bare Cu(111), surface Cu atom (bonded to 9 Cu, and to C of the adsorbate; 0.1 Å above the adsorbate-free surface's top heavy atom) beside reacted LaCp3 (split into C10H10La (on Cu) and C5H5 (on Cu)), coverage 1.14 per nm² by PBEsol ΔSCF on r2SCAN+rVV10 geometries (remark: its lab check passed, but had no case like this; other products may be lower) → Cu 2p3/2 binding energy (referenced to the Fermi level, calibrated to one measured line) 932.75 eV, Cu 2p3/2 relative binding energy (substrate line set to zero) -0.06 eV